DFT results

Crystal & System & Method & Remark & Result \\
\hline
(101)-oriented alpha-cristobalite SiO$_2$ with a silanol number of 4.9 OH/nm2 (all single silanols) & reaction La-O-H* + LaCp3 → La-O-La(C5H5)2* + CpH (next cycle's ligand exchange; following O-H* + LaCp3 → O-La(C5H5)2* + CpH and then O-La(C5H5)2* + H2O → O-La(C5H5)(OH)* + CpH and then O-La(C5H5)(OH)* + H2O → O-La(OH)2* + CpH; the grafted La is bonded to two O and two OH of the surface), computational cell spanning 1.63 nm^2 & rev-vdW-DF2//r²SCAN+rVV10 & r2SCAN+rVV10 missed its lab check on barriers; a higher saddle may lie on the way; the reference surface relaxed to a lower form; the starting fragment isn't quite the equation's & activation barrier (from the adsorbed state) 0.84 eV; transition-state energy (relative to the separated reactants) -0.64 eV; reverse barrier (from the adsorbed products) 0.53 eV \\
clean Ge(001)-2×1 & reaction SiH3CH3(g) → SiH3* + CH3* (dissociative adsorption; the two halves go to neighbouring atoms of two dimers in one row) at whichever two nearby dimer atoms give the lowest path (bare Ge and bare Ge), 2.56 nm² cell & RPBE//r²SCAN+rVV10 & r2SCAN+rVV10 missed its lab check on barriers; a lower path may exist & activation barrier (from the adsorbed state) 1.54 eV; transition-state energy (relative to the separated reactants) 1.72 eV; reverse barrier 2.14 eV; overall barrier (largest rise from any state to a later one) 1.72 eV \\